Computed values

In2Ga2AlAs5 (I-4m2), (100) surface, 4.1 Å film; LDA (remark: doubtful: it includes the strain energy of another functional's geometry); surface energy σ 0.64 J/m2
CaRhBi2 (P4/nmm), (100) surface, 9.0 Å film; LDA (remark: doubtful: it includes the strain energy of another functional's geometry); surface energy σ 0.76 J/m2
Cs₂PbCl₂At₂ (I4/mmm, No. 139), (100) facet, 8.5 Å film; r²SCAN; surface energy σ 0.16 J/m2
Zr₅FePt₂ (Pbam, No. 55), (100) facet, 10.7 Å film; HISS (remark: doubtful: it includes the strain energy of another functional's geometry); surface energy σ 1.62 J/m2
Ca₄MgTe₅ (R3̄m, No. 166), (112̄0) facet, 6.6 Å film; HSE06; surface energy σ 0.66 J/m2
Mg₂YAu₂ (I4/mmm, No. 139), (100) facet, 8.1 Å film; WC (remark: doubtful: it includes the strain energy of another functional's geometry); surface energy σ 1.20 J/m2
Ti₃FeIr₂ (P4/mmm, No. 123), (110) facet, 8.2 Å film; PET-OMat-S (machine-learned potential); surface energy σ 2.17 J/m2
NiSnO₃ (R3̄, No. 148), (101̄1) facet, 8.6 Å film; rigid-ion Morse (force field); surface energy σ 1.92 J/m2
Rb₃TaSe₂Po₂ (Fmm2, No. 42), (110) facet, 12.7 Å film; HSE12 (remark: doubtful: it includes the strain energy of another functional's geometry); surface energy σ 0.15 J/m2
CoGa₂ (Cmcm, No. 63), (001) facet, 17.2 Å film; PET-OMat-S (machine-learned potential); surface energy σ 1.22 J/m2
Y2Cr2CSi2 (C2/m), (100) surface, 12.8 Å film; r²SCAN (remark: doubtful); surface energy σ 1.83 J/m2
HfNiGa (P-62m), (10-10) surface, 11.8 Å film; GGA-PBEsol; surface energy σ 2.44 J/m2
PuCu2Si2 (I4/mmm), (100) surface, 3.9 Å film; PBEsol+SOC (remark: not the ground state); surface energy σ 1.80 J/m2
Ta₅Pt (Cmmm, No. 65), (010) facet, 20.2 Å film; GGA-PBEsol; surface energy σ 3.09 J/m2
BaSrMgAs2 (Cmc21), (100) surface, 6.8 Å film; HSE06; surface energy σ 0.89 J/m2
Ta₂Ni₃ (P4/nmm, No. 129), (100) facet, 9.4 Å film; r²SCAN+SOC (remark: doubtful: it includes the strain energy of another functional's geometry); surface energy σ 3.14 J/m2